First-principles data

| Formula | Space group | Case | Theory | Frequency of the most intense IR-active phonon from 1800 to 2500 cm⁻¹ [1/cm] | Integrated intensity of the strongest infrared band in the 1800–2500 cm⁻¹ region [km/mol per formula unit] | Summed intensity of all IR-active modes within 1800–2500 cm⁻¹ per unit volume [km/mol per Å³] | Strength of the most intense infrared absorption line from 1800 to 2500 cm⁻¹, normalised to the whole-spectrum total [%] | Maximum zone-center phonon frequency without the nonanalytic correction [1/cm] |
|---|---|---|---|---|---|---|---|---|
| Sr2Hf(CN2)4 | Pmna | window: 1800 2500 | GGA-PBEsol | 2083 | 8333 | 87.47 | 31 | 2216 |